{"compound": "monoclinic zirconium dioxide", "space_group": "P2₁/c", "system": "Pt on the Zr site (PtZr), charge +1, spin 1/2, about C1 symmetry, nucleus: Zr with 7 O at 2.04 to 2.34 Å, 2.34 Å from the atom with the most spin", "method": "PBEsol on HSE06 geometries", "remark": "hardly checked against measurements for such a metal; the isotropic part lacks core polarization", "axial ⁹¹Zr hyperfine coupling b (A∥ = a + 2b) [MHz]": 0.18}